Computed values

crystal & system & theory & remark & result \\
\hline
hydroxylated wurtzite ZnO(0001) surface with 5.6 OH per nm² in bridge sites & surface O atom (bonded to H and Zn, and to Hf of the adsorbate; donating an H bond to O; 0.5 Å above the adsorbate-free surface's top heavy atom; one of 2 alike) beside intact adsorbed HfCp(NMe2)3, surface concentration Γ = 0.92 nm⁻² & r2SCAN ΔSCF on r2SCAN+rVV10 geometries & its lab check passed, but had no case like this; the slab has an unscreened polarization field; partly dissociated, with a bond stretched by over 18%; a bond of the surface opens & final-state term of ΔEB(O 1s) relative to the substrate peak 0.87 eV \\
all-amorphous HfO2-on-InGaZnO4 stack & O atom (bonded to 1 Ga at 1.83 Å and 2 Zn at 1.91 to 1.97 Å; 4.8 Å from the defect's centre; 1.4 Å into the amorphous InGaZnO4 from the interface) at an O vacancy (charge 0; 2.4 Å into the amorphous InGaZnO4 from the interface) in a stack & PBEsol ΔSCF on HSE06 geometries & atoms' shifts narrowly missed their lab check; one small model of the interface; includes a wider rearrangement of the stack; atoms move off their sites & ΔEB^final(O 1s), screening term only, vs. the same atom without the defect -0.04 eV \\